Simulation summary

## non-crystalline Ge₁₇Se₄₁Si₄₂
r²SCAN with HSE06's shift results
remark: a learned potential made the glass
index of refraction (n) for 1550 nm light: 3.055

## non-crystalline Se₀.₈Ag₀.₁Ga₀.₁
r²SCAN with HSE06's shift results
remark: a learned potential made the glass
index of refraction (n) for 1550 nm light: 3.049

## non-crystalline Ge₄₅Se₃₉Te₁₆
r²SCAN with HSE06's shift results
remark: a learned potential made the glass
index of refraction (n) for 1550 nm light: 3.624

## non-crystalline Ge₅Se₃₈Te₅₇
r²SCAN with HSE06's shift results
remark: a learned potential made the glass
index of refraction (n) for 1550 nm light: 4.084

## amorphous Si35In12Te53
r²SCAN with HSE06's shift results
remark: a learned potential made the glass
index of refraction (n) for 1550 nm light: 3.172

## non-crystalline Sb₂₂Se₇Si₈Te₆₃
r²SCAN with HSE06's shift results
remark: a learned potential made the glass
index of refraction (n) for 1550 nm light: 4.378

## non-crystalline As₅Ge₂₁Se₇₄
r²SCAN with HSE06's shift results
remark: a learned potential made the glass
index of refraction (n) for 1550 nm light: 2.494

## non-crystalline Ge₂₇Sb₁₇Te₅₆
r²SCAN with HSE06's shift results
remark: a learned potential made the glass
index of refraction (n) for 1550 nm light: 4.891